formula	space group	system	functional	remark	ΔE<sub>sub</sub> [eV]
tetragonal CsLiMnTe<sub>2</sub>	No. 119	Ga incorporated on the Mn sublattice (Ga<sub>Mn</sub>), 1/5 substitution	HSE06	not the ground state	1.4
rhombohedral Ca<sub>2</sub>PdAl<sub>3</sub>	No. 166	Ge incorporated on the Al sublattice (Ge<sub>Al</sub>), 1/12 substitution	PET-OMat-S (machine-learned potential)	-	-0.3
tetragonal PuGa<sub>6</sub>	No. 125	Pb incorporated on the Ga sublattice (Pb<sub>Ga</sub>) (5-fold site), 1/24 substitution	HSE06	not the ground state; doubtful: it includes the strain energy of another functional's geometry	0.7
orthorhombic Sr<sub>2</sub>Zn<sub>4</sub>AlSn<sub>3</sub>	No. 21	In incorporated on the Zn sublattice (In<sub>Zn</sub>) (site 2 of 3), 1/12 substitution	HSE06	-	0.3
cubic Ba<sub>2</sub>MgPtO<sub>6</sub>	No. 225	Sn incorporated on the Mg sublattice (Sn<sub>Mg</sub>), 1/4 substitution	HSE06	doubtful: the cells may be in different spin or electronic states, so their differences needn't come from the stated change	-1.2
orthorhombic Si<sub>6</sub>CGe<sub>5</sub>	No. 21	Al incorporated on the Si sublattice (Al<sub>Si</sub>) (next to 1 C), 1/12 substitution	HSE06	doubtful	0.1
tetragonal ordered In<sub>0.8</sub>Ga<sub>0.2</sub>N	No. 82	Si incorporated on the N sublattice (Si<sub>N</sub>) (next to 4 In), 1/15 substitution	r2SCAN+D4	-	3.8
tetragonal Ti<sub>2</sub>Te	No. 139	Pb incorporated on the Ti sublattice (Pb<sub>Ti</sub>), 1/18 substitution	HSE06	-	2.4